DFT results

1. RbKCu2C4 (P-4m2), P = 2 GPa: DFT (LDA) mean electron mass 0.37 electron masses
2. InVO4 (I41/a), +4.5% shear strain between [100] and [001]: DFT-r2SCAN mean electron mass 1.16 electron masses
3. CsCl-type calcium selenide: DFT-HSE06 mean electron mass 0.42 electron masses
4. Ge2H6O2S (Cmcm), uniaxially strained by -0.75% along [010]: r²SCAN+D3(BJ) mean electron mass 0.78 electron masses
5. BaIn2O4 (R-3m), +1.8% shear, axes [1-100] and [11-20]: r²SCAN+D3(BJ) mean electron mass 0.41 electron masses
6. SrLaGaO4 (I4mm): TPSS mean electron mass 0.65 electron masses
7. MgHg2Se3 (Cc): DFT-r2SCAN mean electron mass 0.07 electron masses
8. LuCoGaO4 (Cm): DFT-HSE06 mean electron mass 0.38 electron masses